Simulation summary

Q: What does DFT-HSE06 give for a defect pair of Zr replacing Hf and Sn replacing Hf in m-HfO2 (charge -1, spin 1/2, about C1 symmetry, nucleus: Hf with 7 O at 2.06 to 2.23 Å, 4.0 Å from the atom with the most spin) (remark: this charge is never the stable one)?
A: The spin-up minus spin-down electron count in the atom's Voronoi cell is 0.008 electrons and the integrated d spin density inside the atomic PAW sphere is 0.006 electrons.

Q: What does DFT-HSE06 give for Re replacing Si in 4H-SiC (space group P6_3mc, hexagonal) (4H polytype, charge 0, spin 1/2, on the hexagonal site of Si, about Cs symmetry, nucleus: Si with 4 C at 1.86 to 1.89 Å, 3.11 Å from the atom with the most spin) (remark: a mean over unlike nuclei or directions)?
A: The spin-up minus spin-down electron count in the atom's Voronoi cell is 0.016 electrons, the s-projected spin magnetization within the atom's PAW sphere is 0.002 electrons, the p-projected spin magnetization within the atom's PAW sphere is 0.008 electrons and the integrated d spin density inside the atomic PAW sphere is 0.002 electrons.